DFT results

crystal & space group & system & functional & remark & result \\
\hline
fluorinated monoclinic HfO2(-111), with 18.3 F per nm², then modified (O replaced by 2 F: 2.3 per nm²) & - & recoil ejection of HfF4 from the surface, kick along the outward normal to the group HfF4 as a whole with ligands that it shared with its neighbours, which has 3 Hf-F and 2 F-Hf bonds to the surface and whose Hf lies 1.52 Å below the highest atom, 1.31 nm² cell at 0 K & HSE06 on r²SCAN geometries & not checked against measurements & energy to remove a neutral HfF$_{4}$ fragment to infinity without any relaxation 10.35 eV \\
argutite (GeO$_{2}$) & - & point defect Nb$_{\mathrm{Ge}}$ & HSE06 hybrid DFT & - & shortest Nb–O bond length, q = +1 1.94 Å; niobium displacement from the lattice site in the +1 charge state 0.00 Å; shortest Nb–O bond length, q = 0 1.98 Å; niobium displacement from the lattice site in the 0 charge state 0.00 Å \\
underdense amorphous InGaZnO$_{4}$ of density 5.53 g/cm³ & - & O atom (neighbours Ga at 1.87 Å (which has 4 O), Ga at 1.91 Å (4 O), Ga at 2.01 Å (4 O); 2.73 Å from the defect) at an O vacancy with one H 2.6 Å away (charge 0; as H on metal; the missing O was bonded to 1 Ga and 3 Zn; the metals nearest to the vacant site are Ga at 2.0 Å, Zn at 2.3 Å, Zn at 2.6 Å, Zn at 2.8 Å and Zn at 3.3 Å) & r2SCAN meta-GGA & not checked against measurements; a learned potential made the glass; the structure isn't a minimum in HSE06; it may ionize in a larger cell; this form is never the stable one in HSE06 & isotropic component of the ¹⁷O hyperfine tensor -82.2 MHz; ¹⁷O hyperfine principal value (smallest in magnitude) -76.2 MHz; principal ¹⁷O HFCC (middle in magnitude) -76.4 MHz; principal ¹⁷O hyperfine coupling constant of largest magnitude -94.1 MHz \\
MgZn3Se4 & P-43m & Nb on Mg's site, an ordered alloy & r²SCAN with HSE06 band edges & - & ZPL (e⁻ capture at q = +2) 1.91 eV; relaxation energy E$_{rel}$ (electron capture, initial charge +2) 0.29 eV; average phonon energy ⟨ħω⟩ for electron trapping at a defect of charge +2 23 meV; lower bound on the electron–phonon coupling strength (Huang–Rhys S) for electron capture at defect charge +2 12.6; classical electron capture barrier ΔE$_{b}$ (initial charge +2) 2.23 eV; PL FWHM (300 K, electron capture, initial charge +2) 0.30 eV \\